Task: estimate the PET-OMat-S (machine-learned potential) result for Sc2Pd11AuIn2 (I4/mmm).
Answer: elastic tensor component C44 74.14 GPa, isotropic Poisson ratio (VRH) 0.338, speed of sound (longitudinal, polycrystalline) 4.404 km/s, polycrystalline transverse sound velocity 2.179 km/s and elastic Debye temperature θD 286.5 K

Q: What does PBEsol+D3(BJ) give for Cu3AsSe4 (Amm2) (remark: doubtful: it includes the strain energy of another functional's geometry)?
A: The ΔE relative to the I-42m configuration is 46.82 meV/atom.

Task: estimate the mBEEF result for Co8Al (I4/mmm) (spins ferromagnetic).
Answer: magnetization M 1.44 μB/atom

Q: What does rigid-ion Morse (force field) give for Ba3CaGe2O8 (P-3m1, #164)?
A: The K0 is 69 GPa.

Q: What does MS-B86bl give for Ti17O47 (P2/m) (remark: doubtful: it includes the strain energy of another functional's geometry)?
A: The enthalpy of formation is -1.87 eV/atom.

Q: What does PET-OMat-S (machine-learned potential) give for K3NbSe2Te2 (Fmm2, #42)?
A: The cell volume per atom is 37.8 Å^3/atom.

Task: estimate the MS0 result for CsRbAgBi (Ama2, #40).
Answer: relative energy vs. the P21/m polymorph 5.31 meV/atom

Task: estimate the LDA result for Ca4Zr3O10 (I4/mmm, #139) (lattice parameters set to Sr4Zr3O10 values).
Answer: theoretical minimum direct band gap 3.427 eV